Computed values

Compound	Space group	Method	Magnetization M [Bohr magnetons per atom]
Na3B4C32	P2/m, monoclinic	DFT (r2SCAN)	0.00